DFT results

crystal & symmetry & method & result \\
\hline
Nb₂KPS₁₀ & No. 29 & r²SCAN+rVV10 & elastic constant (C44) 4.9 GPa; elastic constant (C55) 7.4 GPa; elastic constant (C66) 15.9 GPa \\
Sc₂SrBa₂O₆ & No. 139 & DFT-r2SCAN & bulk over shear modulus 2.00; longitudinal sound speed 5.84 km/s; transverse sound speed 3.20 km/s; mean sound speed 3.56 km/s; Debye temperature 421 K; minimum lattice thermal conductivity 1.1 W/(m K) \\
BiY₆Sb₂As₃ & No. 12 & r²SCAN+rVV10 & reflectance (450 nm) 36 %; reflectance (550 nm) 35 %; reflectance (633 nm) 37 %; reflectance (650 nm) 37 % \\
Al₅PtSc & No. 123 & DFT-r2SCAN & permittivity at 633 nm (ε1) 6.3; permittivity at 633 nm (ε2) 24 \\
Sc2Mg3Zn3 & R3m & DFT-r2SCAN & volume 18.5 Å³/atom \\
NbCr₂Ba₄S₉ & No. 150 & DFT-HSE06 & calculated least direct gap 1.66 eV \\
MnTiGe & No. 189 & DFT-r2SCAN & permittivity at 633 nm (ε1) -0.15; permittivity at 633 nm (ε2) 27 \\
TiZrPbRaO₆ & No. 99 & DFT-r2SCAN & volume 14.3 Å³/atom \\